Computed values

Task: estimate the DFT-LDA result for C6H9BF3NO in P21/c (remark: doubtful: it includes the strain energy of another functional's geometry).
Answer: formation enthalpy -0.86 eV/atom

Q: What does r2SCAN meta-GGA give for CdMg2O4Zn in P3m1 (-1.2% (0001) biaxial strain) (remark: doubtful)?
A: The mean electronic dielectric constant ε∞ is 3.777 and the static refractive index n(0) averaged over directions is 1.944.

Q: What does GGA-PBEsol give for Y2NiAl4Ge2 in I4/mmm (-2.4% biaxial strain in the (110) plane) (remark: doubtful)?
A: The electronic DOS in a window of about ±0.2 eV centered on the Fermi energy is 0.341 states/eV per atom.

Task: estimate the r2SCAN+D3(BJ)-ATM result for Sc4CSeS2 in Cccm.
Answer: formation enthalpy -1.79 eV/atom